Simulation summary

Ag2CdSiSe2S2 [C2] by G₀W₀@r2SCAN, with spin-orbit coupling where it matters, at 300 K → density-of-states mass of the electrons by G0W0 0.18 mₑ
Co2Si-type Sr₂Ge by G₀W₀@r2SCAN, with spin-orbit coupling where it matters, at 300 K → density-of-states mass of the electrons by G0W0 0.37 mₑ